According to ωB97M-V//ωB97X-D3(BJ), the gas-phase silylation Mo(CH2CHCH2)Cp(CO)2 + SiH4 → Mo(SiH3)Cp(CO)2 + CH3CHCH2 (remark: not checked against measurements) has a reaction enthalpy at 298 K of 39.2 kJ/mol, a Gibbs energy of reaction at 100 °C and 1 bar of 19.6 kJ/mol, a Gibbs energy of reaction at 200 °C and 1 bar of 14.4 kJ/mol, a Gibbs energy of reaction at 300 °C and 1 bar of 9.2 kJ/mol and a Gibbs energy of reaction at 400 °C and 1 bar of 4.0 kJ/mol.

At the PW6B95-D3(BJ)//ωB97X-D3(BJ) level, the protonolysis reaction IrF6(g) + HCl(g) → IrClF5(g) + HF(g) (remark: the same calculation in ωB97M-V missed its lab check on transition metals' reaction enthalpies; strong spin-orbit coupling is left out) shows a reaction enthalpy at 298 K of -39.6 kJ/mol.

According to r2SCAN-D4//PBE0-D3(BJ), the gas-phase reaction ZnH(NEtMe) → ZnH2 + MeN=CHMe (remark: not checked against measurements) has a reaction enthalpy at 298 K of 96.7 kJ/mol.

According to r2SCAN-D4//PBE0-D3(BJ), the gas-phase reaction SiMe3(OEt) → SiMe3(OH) + C2H4 (remark: not checked against measurements) has a reaction enthalpy at 298 K of 62.6 kJ/mol.

According to ωB97M-V//PBE0-D3(BJ), the gas-phase reaction B(OEt)3 + H2S → B(OEt)2(SH) + EtOH (remark: not checked against measurements) has a reaction enthalpy at 298 K of 71.8 kJ/mol, a Gibbs energy of reaction at 298 K and 1 bar of 62 kJ/mol, a Gibbs energy of reaction at 500 K and 1 bar of 55 kJ/mol and a Gibbs energy of reaction at 700 K and 1 bar of 47 kJ/mol.

At the r2SCAN+rVV10//PBE0-D3(BJ) level, the gas-phase reaction AlH(CH3)F → Al(CH3)F + H (remark: not checked against measurements) shows a reaction enthalpy at 298 K of 337.3 kJ/mol.

At the r2SCAN-D4//PBE0-D3(BJ) level, the gas-phase reaction EtCpH → cyclo[C(CHCH3)CHCHCHCH] + H2 (EtCpH: 1-ethylcyclopentadiene) (remark: not checked against measurements) shows a reaction enthalpy at 298 K of 100.0 kJ/mol.

At the PBE0-D3(BJ) level, the gas-phase reaction P(OMe)3 + NH3 → P(NH2)(OMe)2 + MeOH (remark: not checked against measurements) shows a reaction enthalpy at 298 K of 32.3 kJ/mol and a reaction entropy at 298 K and 1 bar of 15 J/(mol K).

According to PW6B95-D3(BJ)//ωB97X-D3(BJ), the gas-phase reaction Si(CH3)3(OCH3) + Si(OH)(OSiH3)3 → Si(OH)(CH3)3 + Si(OCH3)(OSiH3)3 (second reactant: a molecular model of a lone silanol; surface modeled: silica) (remark: not checked against measurements) has a reaction enthalpy at 298 K of -1.2 kJ/mol.

According to ωB97M-V//PBE0-D3(BJ), the gas-phase reaction SiMe2(NMe2)2 + H2O → SiMe(NMe2)2(OH) + CH4 has a reaction enthalpy at 298 K of -114.8 kJ/mol, a Gibbs energy of reaction at 298 K and 1 bar of -113 kJ/mol, a Gibbs energy of reaction at 500 K and 1 bar of -111 kJ/mol and a Gibbs energy of reaction at 700 K and 1 bar of -110 kJ/mol.

According to ωB97M-V//PBE0-D3(BJ), the gas-phase reaction SiH3(GeH3) → SiH2 + GeH4 has a reaction enthalpy at 298 K of 233.3 kJ/mol, a Gibbs energy of reaction at 298 K and 1 bar of 194 kJ/mol, a Gibbs energy of reaction at 500 K and 1 bar of 167 kJ/mol and a Gibbs energy of reaction at 700 K and 1 bar of 141 kJ/mol.

According to r2SCAN-D4//ωB97X-D3(BJ), the gas-phase silylation Ru(EtCp)2 + SiH4 → Ru(EtCp)(SiH3) + EtCpH (EtCpH: 1-ethylcyclopentadiene) (remark: not checked against measurements) has a reaction enthalpy at 298 K of 284.7 kJ/mol.

At the CCSD(T)//ωB97X-D3(BJ) level, the gas-phase ligand-exchange reaction Al(CH3)2Cl + AlI3 → Al(CH3)ClI + Al(CH3)I2 (remark: not checked against measurements) shows a reaction enthalpy at 298 K of -12.2 kJ/mol.

According to optB88-vdW//PBE0-D3(BJ), the gas-phase reaction Al(CH3CH(CH2)CH3)2Br → Al(CH3CH(CH2)CH3)Br + CH3CH(CH2)CH3 (remark: not checked against measurements) has a reaction enthalpy at 298 K of 303.0 kJ/mol.

According to ωB97M-V//PBE0-D3(BJ), the gas-phase reaction In(OtBu)3 + H2S → In(OtBu)2(SH) + tBuOH (remark: not checked against measurements) has a reaction enthalpy at 298 K of -52.5 kJ/mol, a Gibbs energy of reaction at 298 K and 1 bar of -64 kJ/mol, a Gibbs energy of reaction at 500 K and 1 bar of -75 kJ/mol and a Gibbs energy of reaction at 700 K and 1 bar of -86 kJ/mol.

At the ωB97M-V//PBE0-D3(BJ) level, the gas-phase reaction BH3 + H2O → BH2(OH) + H2 shows a reaction enthalpy at 298 K of -134.0 kJ/mol, a Gibbs energy of reaction at 298 K and 1 bar of -129 kJ/mol, a Gibbs energy of reaction at 500 K and 1 bar of -126 kJ/mol and a Gibbs energy of reaction at 700 K and 1 bar of -124 kJ/mol.